one Ta atom on free-standing monolayer 1H-MoS2 with a 21.8° tilt boundary of pentagons and heptagons, with S-S bonds, where it lands by r2SCAN+rVV10 (remark: this method missed its lab check) -> distance from the sheet's mid-plane 0.00 Å
one Zn atom on free-standing pristine monolayer 1T-ZrS2, where it lands by r2SCAN+rVV10 (remark: this method missed its lab check) -> distance from the sheet's mid-plane 2.21 Å
single ruthenium atom on free-standing graphene with a divacancy whose 4 rim carbons each carry one H, at its energetically most favourable site by r2SCAN+rVV10 (remark: a lower state that displaces an atom of the sheet isn't counted) -> distance from the sheet's mid-plane 0.53 Å, Bader charge of Ru 0.57 e, Hirshfeld moment of Ru 0.00 μB, net spin moment 0 μB, shortest Ru-H distance 1.73 Å, shortest Ru-C distance 2.06 Å
Na adatom on free-standing 1L 1H-WS2 with a WS6 nanopore (one W and all six S bonded to it absent), at its final position after adsorption by r2SCAN+rVV10 (remark: this method missed its lab check) -> distance from the sheet's mid-plane 1.74 Å
Sb single atom + V_S(top) + V_S(bottom), nearest pair, in free-standing 1T-TiS2 monolayer, at the saddle point for penetration through the sheet by r2SCAN+rVV10 -> distance from the sheet's mid-plane 0.67 Å, Bader charge of Sb -0.22 e, shortest Sb-S distance 2.47 Å, shortest Sb-Ti distance 2.60 Å, deformation energy of the sheet 2.41 eV
single Sn adatom on free-standing monolayer h-BN with an H-terminated six-atom ring vacancy (6 rim atoms, one H each), at its final position after adsorption by r2SCAN+rVV10 (remark: this method missed its lab check) -> distance from the sheet's mid-plane 2.58 Å
one Pd atom on free-standing monolayer 1T-PtSe2 with two Se vacancies, one in each face and as close as they can be, where it lands by r2SCAN+rVV10 (remark: this method missed its lab check) -> distance from the sheet's mid-plane 1.45 Å
isolated Zr atom on free-standing Stone-Wales-defected graphene, at the saddle point for penetration through the sheet by r2SCAN+rVV10 (remark: the atom heals the defect) -> distance from the sheet's mid-plane 0.41 Å, Bader charge of Zr 2.05 e, shortest Zr-C distance 2.03 Å, deformation energy of the sheet 8.65 eV
one Cr atom on free-standing monolayer 1H-MoS2 with Re in place of one Mo, where it lands by r2SCAN+rVV10 (remark: this method missed its lab check) -> distance from the sheet's mid-plane 3.03 Å
Sn single atom on pristine 1H-phase MoSe2 monolayer, free-standing, at its final position after adsorption by r2SCAN+rVV10 (remark: this method missed its lab check) -> distance from the sheet's mid-plane 4.28 Å
free-standing pristine h-BN monolayer with one Pb adatom, at its final position after adsorption by r2SCAN+rVV10 (remark: this method missed its lab check) -> distance from the sheet's mid-plane 2.84 Å
Ta adatom on free-standing 1H-MoTe2 monolayer with a Mo monovacancy, at the saddle point for penetration through the sheet by r2SCAN+rVV10 -> distance from the sheet's mid-plane 2.20 Å, Bader charge of Ta 1.06 e, Hirshfeld moment of Ta 1.62 μB, net spin moment 3 μB, shortest Ta-Te distance 2.58 Å, deformation energy of the sheet 1.44 eV